Calculated properties

The (001) surface of orthorhombic Ti3BeP2 (space group Pnma, #62) was studied in r2SCAN+rVV10, where its surface energy equals 2.26 J/m².

The (011) surface of Pd6S (space group P21/c) was studied in DFT-r2SCAN, where its work function equals 5.09 eV.

Within DFT-r2SCAN, rhombohedral Rh4AlGe3 (space group R3, #146) is found to have a volume of 14.1 Å³ per atom.

The (10-11) surface of hexagonal ErCuGe (space group P6_3mc, #186) was studied in DFT-PBEsol, where its surface energy equals 1.70 J/m².

Within DFT-r2SCAN, the (11-20) surface of rhombohedral Zr3O (space group R-3c, #167) is found to have a surface energy of 1.92 J/m².

orthorhombic Sr3Pd3Sn (space group Cmcm, #63) was studied in r2SCAN+rVV10, where its net moment equals 0.00 μB per atom.

Within DFT-r2SCAN, PbMg18Hg17S36 (space group C2) is found to have a density of 4.91 g/cm³, an energy above competing phases of 48 meV/atom and a cohesive energy of 2.98 eV/atom.

Within DFT-HSE06, orthorhombic LiBiO2 (space group Pbcm, #57) is found to have a calculated least direct gap of 2.50 eV and a calculated band gap with spin-orbit coupling of 2.32 eV.

Within the study of doping limits (r2SCAN+rVV10, against HSE06's band edges), tetragonal ordered GaSb0.5P0.5 (space group I-42d, #122) is found to have a n-type doping limit below the conduction-band bottom of 0.12 eV and a p-type doping limit above the valence-band top of -0.85 eV.

rhombohedral bismuth was studied in rev-vdW-DF2, where its net moment equals 0.00 μB per atom.

orthorhombic PtIn32As7P24 (space group Cmm2, #35) was studied in r2SCAN+rVV10, where its bulk modulus equals 67 GPa.

tetragonal MgHgZn2Se4 (space group I-4, #82) was studied in r2SCAN+rVV10, where its binding energy of a hydrogen-like donor equals 15.3 meV, its orbital radius of a hydrogen-like donor equals 43.4 Å and its static permittivity that screens a point charge equals 10.8.